crystal  system  theory  remark  XPS chemical shift ΔEb of the In 3d level relative to its mean in the defect-free film [eV]
amorphous InGaZnO4 generated with a cooling rate of 270 K/ps  In atom (with a share of the trapped electrons; neighbours O at 2.10, 2.19 and 2.23 Å; nearest metal Zn at 2.65 Å; 2.6 Å from the defect) at interstitial H (charge -1; as a hydroxyl; nearest metals Ga at 2.4 Å, In at 2.6 Å, In at 2.6 Å, Zn at 3.0 Å and Ga at 3.2 Å)  LAK ΔSCF on r2SCAN geometries  not checked against measurements; a learned potential made the glass; it may ionize in a larger cell; metals trap two of the electrons, and in HSE06 such forms are almost never as stable as charge +1; includes a lasting rearrangement of the glass; without the cell's charged background, about 0.2 eV higher per unit of positive charge  -0.77